Calculated properties

[ωB97M-V//PBE0-D3(BJ)] gas-phase reaction La(NiPr2)3 → La(NiPr2)2 + NiPr2 (remark: not checked against measurements): bond dissociation enthalpy at 298 K = 365.4 kJ/mol, reaction free energy at 298 K and 1 bar = 306 kJ/mol, reaction free energy at 500 K and 1 bar = 263 kJ/mol, reaction free energy at 700 K and 1 bar = 219 kJ/mol
[ωB97M(2)//PBE0-D3(BJ)] gas-phase reaction Mo(OH)4 → Mo(OH)3 + OH (remark: not checked against measurements): bond dissociation enthalpy at 298 K = 354.3 kJ/mol
[r2SCAN-D4//PBE0-D3(BJ)] gas-phase reaction CoCl2(CO) → CoCl2 + CO (remark: this method missed its lab check; a ground state's spin is unsure): bond dissociation enthalpy at 298 K = 60.4 kJ/mol
[CCSD(T)//PBE0-D3(BJ)] gas-phase reaction BH2Et → BH2 + Et (remark: not checked against measurements): bond dissociation enthalpy at 298 K = 421.9 kJ/mol
[ωB97M-V//PBE0-D3(BJ)] gas-phase reaction Zr(NH2)(NMe2)3 → Zr(NMe2)3 + NH2 (remark: not checked against measurements): bond dissociation enthalpy at 298 K = 421.8 kJ/mol, reaction free energy at 298 K and 1 bar = 380 kJ/mol, reaction free energy at 500 K and 1 bar = 352 kJ/mol, reaction free energy at 700 K and 1 bar = 323 kJ/mol
[ωB97M-V//PBE0-D3(BJ)] gas-phase reaction InH2(NMe2) → InH(NMe2) + H (remark: not checked against measurements): bond dissociation enthalpy at 298 K = 306.9 kJ/mol, reaction free energy at 298 K and 1 bar = 270 kJ/mol, reaction free energy at 500 K and 1 bar = 245 kJ/mol, reaction free energy at 700 K and 1 bar = 219 kJ/mol
[CCSD(T)//PBE0-D3(BJ)] the gas-phase reaction B(nBu)Cl2 → BCl2 + nBu (remark: not checked against measurements): bond dissociation enthalpy at 298 K = 429.3 kJ/mol
[PBE0-D3(BJ)] the gas-phase reaction MoO2Cl2(PMe3) → MoO2Cl2 + PMe3 (remark: this method missed its lab check): bond dissociation enthalpy at 298 K = 106.7 kJ/mol, reaction entropy at 298 K and 1 bar = 164 J/(mol K)
[PBE0-D3(BJ)] gas-phase reaction GaEt3(NMe3) → GaEt3 + NMe3 (remark: this method missed its lab check): bond dissociation enthalpy at 298 K = 78.1 kJ/mol, reaction entropy at 298 K and 1 bar = 171 J/(mol K)
[ωB97M-V//PBE0-D3(BJ)] the gas-phase reaction SbCl2(OtBu) → SbCl2 + OtBu (remark: not checked against measurements): bond dissociation enthalpy at 298 K = 300.5 kJ/mol, reaction free energy at 298 K and 1 bar = 246 kJ/mol, reaction free energy at 500 K and 1 bar = 207 kJ/mol, reaction free energy at 700 K and 1 bar = 168 kJ/mol
[CCSD(T)//PBE0-D3(BJ)] gas-phase reaction SnBr3 → SnBr2 + Br: bond dissociation enthalpy at 298 K = 128.9 kJ/mol
[CCSD(T)//PBE0-D3(BJ)] gas-phase reaction ZnMe(NiPr2) → ZnMe + NiPr2 (remark: not checked against measurements): bond dissociation enthalpy at 298 K = 326.0 kJ/mol